First-principles data

When a sheet of In3GaSe4 is calculated with revPBE+D3 (remark: doubtful), the electron affinity is 3.78 eV.
We ran hybrid DFT (HSE06) on an isolated sheet of InTe and found that its electron affinity is 3.45 eV.
We ran DFT (PBEsol) on a sheet of GeS2 (+1.5% uniaxial strain in its plane, at right angles to a shortest lattice vector) and found that its electron affinity is 4.31 eV.
When an isolated sheet of SnTe (-0.75% uniaxial strain in its plane, at right angles to a shortest lattice vector) is calculated with DFT (PBEsol) (remark: doubtful: the k-points may have missed a band edge, or a crossing of bands), the electron affinity is 3.44 eV.
When an isolated sheet of CdPb3O4 (+1.6% biaxial strain in its plane) is calculated with DFT-LDA, the electron affinity is 2.96 eV.
When an isolated sheet of Cr4S3OBr4 (+0.5% biaxial strain in its plane) is calculated with HSE03 (remark: doubtful: the step to a band edge, which was taken from another method's bands, may not hold here), the electron affinity is 5.11 eV.
We ran DFT (PBE) on an isolated sheet of Nb2MoWS8 and found that its electron affinity is 5.82 eV.
When an isolated sheet of HfZrN2Br2 (+6% uniaxial strain in its plane, at right angles to a shortest lattice vector, other dimensions held) is calculated with DFT (PBE) (remark: doubtful), the electron affinity is 4.45 eV.
When a sheet of WTe2 is calculated with HSE06@PBE, the electron affinity is 3.11 eV.
When an isolated sheet of HfPtSe3Te is calculated with DFT (r2SCAN) (remark: doubtful), the electron affinity is 4.57 eV.
When a sheet of Hf3ZrSe8 (+6% uniaxial strain along a shortest lattice vector, other dimensions held) is calculated with DFT (PBEsol), the electron affinity is 5.10 eV.
When an isolated sheet of GeSSe is calculated with DFT-LDA (remark: doubtful), the electron affinity is 5.99 eV.
When an isolated sheet of NbReS3Se is calculated with DFT (PBEsol) (remark: doubtful), the electron affinity is 4.67 eV.
When an isolated sheet of ordered Mo0.5W0.5S2 is calculated with DFT (r2SCAN), the electron affinity is 4.26 eV.
We ran revPBE on an isolated sheet of MoSe2 (on the lattice of MoS2) and found that its electron affinity is 3.67 eV.
When an isolated sheet of BiAsSe2Te (+1% biaxial strain in its plane) is calculated with HSE03 (remark: doubtful), the electron affinity is 5.04 eV.